First-principles data

compound	space group	case	method	defect formation energy ΔHD,q (q = +1, EF = EV) [eV]	defect formation energy ΔHD,q (q = 0, EF = EV) [eV]	defect formation energy ΔHD,q (q = -1, EF = EV) [eV]
Bi3LaTe6	P21/m	N dopant on a Te site, 2e (0.97, 0.25, 0.11), under optimal growth conditions for forming this defect	r²SCAN+rVV10 with HSE06 band edges	3.32	2.84	2.85